Calculated properties

HSE run on Ag2Sb2MnSe6 (C2/m) finished: volume per atom = 24 Å3/atom
LDA run on Ni2Ag2Sn3 (Amm2) finished: volume per atom = 18 Å3/atom
GAM run on Al1 Ga3 N1 P3 (Amm2) finished: volume per atom = 18 Å3/atom
rVV10 run on S5 Ta1 Te1 Zr2 (Cm), -0.5% isotropic strain within the (001) plane finished: volume per atom = 24 Å3/atom
GGA-PBEsol run on MgCd3Se2Te2 (Cmm2) finished: volume per atom = 30 Å3/atom
r²SCAN run on Al2Te3 (I41md) finished: volume per atom = 36 Å3/atom
GGA-PBEsol run on La4 Pt1 S2 Se1 (Imma), ordered Imma structure with 46% unlike-atom pairs finished: volume per atom = 26 Å3/atom
MACE-MPA-0 (machine-learned potential) run on C2 Sc3 (R-3m), pressurized to 15 GPa finished: volume per atom = 14 Å3/atom
MACE-MPA-0 (machine-learned potential) run on IrAlO4 (P-421m) finished: volume per atom = 10 Å3/atom
GGA-PBEsol run on Y3LuS4Te2 (P1), C2 order finished: volume per atom = 29 Å3/atom
HSEsol run on Yb2PdPtSb2 (P-4m2) finished: volume per atom = 23 Å3/atom
GGA-PBEsol run on Ca1 H6 Lu1 Na1 (P-6), +1.6% isotropic strain within the (11-20) plane finished: volume per atom = 11 Å3/atom